Relaxed structures from a DFT study of these cases:
- HfCl4 adsorbed on a full inhibitor layer of butanethiol (bound by BuSH + OH* → C4H9S* + H2O; 5.5 per nm²) on hydroxylated wurtzite ZnO(0001), with 5.6 bridging OH per nm²
- the reaction [C4H9S]* + HfCl4 → Cl* + [C4H9S]HfCl3* at a full inhibitor layer of butanethiol (bound by BuSH + OH* → C4H9S* + H2O; 5.5 per nm²) on hydroxylated wurtzite ZnO(0001), with 5.6 bridging OH per nm²
- the reaction HfCl4 → HfCl3* + Cl* at a full inhibitor layer of butanethiol (bound by BuSH + OH* → C4H9S* + H2O; 5.5 per nm²) on hydroxylated wurtzite ZnO(0001), with 5.6 bridging OH per nm²
- HfCl4 adsorbed on a full inhibitor layer of butanethiol (bound by BuSH + OH* → C4H9S* + H2O; 5.5 per nm²), less one molecule per cell, on hydroxylated wurtzite ZnO(0001), with 5.6 bridging OH per nm²
- the reaction O-H* + HfCl4 → O-HfCl3* + HCl at a full inhibitor layer of butanethiol (bound by BuSH + OH* → C4H9S* + H2O; 5.5 per nm²), less one molecule per cell, on hydroxylated wurtzite ZnO(0001), with 5.6 bridging OH per nm²
- the reaction HfCl4 → HfCl3* + Cl* at a full inhibitor layer of butanethiol (bound by BuSH + OH* → C4H9S* + H2O; 5.5 per nm²), less one molecule per cell, on hydroxylated wurtzite ZnO(0001), with 5.6 bridging OH per nm²
- the reaction [C4H9S]* + HfCl4 → Cl* + [C4H9S]HfCl3 at a full inhibitor layer of butanethiol (bound by BuSH + OH* → C4H9S* + H2O; 5.5 per nm²), less one molecule per cell, on hydroxylated wurtzite ZnO(0001), with 5.6 bridging OH per nm²

They can include metastable forms and reference structures, such as a clean host or a free molecule. Learned potentials proposed many of the starting structures, and made any amorphous part.

A slab (C24ClH63O65S6Zn64), relaxed in r2SCAN+rVV10 with the first 72 atoms held:
223
Lattice="12.9027 0 0 -6.4513 11.174 0 0 0 35" pbc="T T F"
H -0.041 1.796 6
H 6.411 1.796 6
H -1.653 4.59 6
H 4.798 4.59 6
H -3.266 7.383 6
H 3.185 7.383 6
H -4.879 10.177 6
H 1.572 10.177 6
O -0.044 1.796 6.964
O 3.194 1.811 6.997
O 6.407 1.796 6.964
O 9.645 1.811 6.997
O -1.657 4.589 6.964
O 1.581 4.605 6.997
O 4.794 4.589 6.964
O 8.033 4.605 6.997
O -3.27 7.383 6.964
O -0.032 7.398 6.997
O 3.182 7.383 6.964
O 6.42 7.398 6.997
O -4.883 10.176 6.964
O -1.644 10.192 6.997
O 1.569 10.176 6.964
O 4.807 10.192 6.997
Zn 4.696 0.817 7.592
Zn 11.148 0.817 7.592
Zn 1.662 0.919 7.625
Zn 8.113 0.919 7.625
Zn 3.084 3.61 7.592
Zn 9.535 3.61 7.592
Zn 0.049 3.712 7.625
Zn 6.5 3.712 7.625
Zn 1.471 6.404 7.592
Zn 7.922 6.404 7.592
Zn -1.564 6.506 7.625
Zn 4.887 6.506 7.625
Zn -0.142 9.197 7.592
Zn 6.309 9.197 7.592
Zn -3.177 9.299 7.625
Zn 3.275 9.299 7.625
O 1.54 0.836 9.559
O 7.991 0.836 9.559
O 4.808 0.884 9.586
O 11.26 0.884 9.586
O -0.073 3.629 9.559
O 6.379 3.629 9.559
O 3.196 3.677 9.586
O 9.647 3.677 9.586
O -1.686 6.423 9.559
O 4.766 6.423 9.559
O 1.583 6.471 9.586
O 8.034 6.471 9.586
O -3.298 9.216 9.559
O 3.153 9.216 9.559
O -0.03 9.264 9.586
O 6.421 9.264 9.586
Zn 3.163 1.796 10.166
Zn 9.615 1.796 10.166
Zn 1.551 4.59 10.166
Zn 8.002 4.59 10.166
Zn -0.062 7.383 10.166
Zn 6.389 7.383 10.166
Zn -1.675 10.177 10.166
Zn 4.776 10.177 10.166
Zn -0.034 1.787 10.272
Zn 6.417 1.787 10.272
Zn -1.647 4.58 10.272
Zn 4.804 4.58 10.272
Zn -3.26 7.374 10.272
Zn 3.191 7.374 10.272
Zn -4.873 10.168 10.272
Zn 1.578 10.168 10.272
O 9.624 1.822 12.132
O 8.006 4.606 12.141
O 6.376 1.691 12.194
O -0.033 1.814 12.217
O 3.133 1.784 12.151
O -1.664 4.567 12.192
O 1.554 4.603 12.158
O 4.82 4.581 12.174
O -3.289 7.35 12.209
O -0.006 7.397 12.206
O 3.193 7.368 12.214
O 6.419 7.429 12.174
O 4.789 10.141 12.164
O -4.887 10.187 12.244
O -1.694 10.167 12.157
O 1.561 10.181 12.211
Zn 11.224 0.857 12.739
Zn 6.43 3.588 12.698
Zn 3.183 3.654 12.75
Zn 8.054 0.879 12.838
Zn 9.604 3.67 12.833
Zn -1.653 6.431 12.769
Zn 4.837 6.444 12.784
Zn 3.166 9.241 12.832
Zn -0.08 9.298 12.834
Zn 4.713 0.843 12.864
Zn 1.557 0.874 12.902
Zn -0.048 3.683 12.868
Zn 1.607 6.425 12.854
Zn 7.981 6.442 12.867
Zn -3.266 9.217 12.86
Zn 6.403 9.265 12.914
O 6.41 3.425 14.595
O 11.248 0.824 14.682
O 3.276 3.747 14.682
O -1.575 6.412 14.709
O 4.838 6.355 14.712
O 4.592 0.885 14.833
O 8.135 0.932 14.77
O -0.064 3.748 14.809
O 9.563 3.732 14.785
O -3.268 9.1 14.788
O 3.077 9.197 14.779
O -0.085 9.293 14.844
O 1.496 0.91 14.899
O 1.674 6.443 14.947
O 7.935 6.424 14.866
Zn 0.01 7.405 15.04
O 6.417 9.33 14.955
Zn 4.947 4.512 15.343
Zn 6.375 1.638 15.394
Zn -0.134 1.851 15.42
Zn 7.901 4.503 15.429
Zn 4.664 10.19 15.38
Zn 9.7 1.832 15.475
Zn 3.091 1.951 15.503
Zn 1.62 4.536 15.47
Zn -3.254 7.273 15.471
Zn 3.348 7.405 15.482
Zn 6.363 7.396 15.52
Zn -4.758 10.209 15.524
Zn -1.769 4.641 15.642
Zn 1.517 10.297 15.581
Zn -1.702 10.237 15.695
O 6.407 0.072 16.701
S 11.254 2.652 17.083
S 6.481 3.944 17.207
H -1.026 7.966 17.163
S 1.99 3.156 17.343
H -0.27 6.348 17.28
Cl 3.168 10.719 17.329
S 4.938 7.385 17.371
S -2.689 6.232 17.486
S -3.313 10.07 17.468
H 6.586 0.266 17.626
C -1.034 7.013 17.709
H 3.993 1.115 17.885
H 5.7 9.618 17.939
H 3.494 4.899 18.14
C 3.562 0.336 18.518
C 3.143 3.944 18.538
H 7.079 5.83 18.526
C 5.424 8.734 18.519
H 4.014 3.296 18.643
H 0.724 8.865 18.568
H 1.47 7.288 18.725
C 6.765 4.82 18.78
H 7.426 7.98 18.76
C 11.068 2.463 18.887
H 2.645 0.739 18.953
H 10.052 2.102 19.048
H 11.969 0.533 19.052
H 8.734 4.032 19.059
C -0.647 7.31 19.145
H 4.548 8.998 19.112
H -1.063 10.56 19.136
H 0.192 1.876 19.228
C 0.735 7.96 19.19
H -1.75 3.471 19.303
H 5.805 4.896 19.296
C 6.586 8.296 19.392
C -0.809 1.526 19.495
H 5.538 1.866 19.56
C 7.816 4.147 19.643
H -1.395 7.977 19.588
C -1.885 11.124 19.594
H 1.53 4.715 19.737
H -0.655 6.384 19.732
H -5.513 10.26 19.709
H 7.488 3.141 19.931
C 2.45 4.134 19.878
H 6.291 7.425 19.987
C 5.124 1.178 20.309
H 2.138 3.156 20.264
C 7.068 9.407 20.317
H -2.352 10.446 20.315
H 3.575 5.842 20.548
H 8.494 5.959 20.557
C 1.188 8.316 20.598
H -3.855 8.584 20.593
H 2.157 8.82 20.586
H 7.058 0.358 20.846
H 4.302 1.717 20.796
C 3.343 4.83 20.901
C 8.112 4.986 20.884
H 6.234 9.758 20.935
C 11.946 1.434 21.014
H 4.301 4.301 20.965
H 4.095 10.953 21.005
H 0.47 8.983 21.081
H 9.773 1.352 21.151
H 1.28 7.422 21.219
C -4.687 8.945 21.204
C 6.2 0.833 21.329
H 10.058 4.135 21.307
H -0.107 0.871 21.414
H -0.885 2.439 21.446
H 7.176 5.186 21.421
C 10.646 0.771 21.455
H 6.561 1.724 21.846
C 9.114 4.33 21.822
H -4.317 9.754 21.839
H 7.902 8.125 21.856
H 5.821 0.14 22.085
H 8.74 3.373 22.194
H 1.722 5.368 22.24
C 2.7 4.883 22.281
H 10.602 0.657 22.54
H 2.548 3.876 22.676
H 9.329 4.963 22.685
H 3.317 5.434 22.993
